Calculated properties

[HSE06] Si, substitutional selenium dopant next to a substitutional gold dopant, net magnetization 2 μB (q = +1), 1 μB (q = 0) (remark: the spin is unsure; from an extrapolated curve; such barriers missed their lab check, and real ones can be far lower): height of the crossing point above the initial-state minimum in the configuration coordinate diagram, electron capture at q = +1 = 0.42 eV, classical h⁺ capture barrier (CCD curve crossing, q_initial = 0) = 0.19 eV
[HISS] InGaZnO4 in P2/m, Ga on Zn's site next to interstitial O, with its cations ordered, net spin 0 μB at charge +1 and 1 μB at charge 0, in a metastable form at charge +1 (remark: a lower electronic state was found; one charge is never the lowest (negative U); the pair isn't bound at some charges; one vibration describes it poorly; from an extrapolated curve; such barriers missed their lab check, and real ones can be far lower): height of the crossing point above the initial-state minimum in the configuration coordinate diagram, electron capture at q = +1 = 0.76 eV, electron capture barrier from Marcus theory (initial charge state +1) = 0.53 eV, Marcus barrier height for hole trapping at the defect with charge 0 = 0.11 eV